formula; symmetry; theory; calculated DD-RSH-CAM minimum direct gap minus fundamental gap [eV]
Tl2I3Br; I4mm; DD-RSH-CAM with spin-orbit coupling; 0.27
LiTl2InF6; Fm-3m; DD-RSH-CAM with spin-orbit coupling; 0.00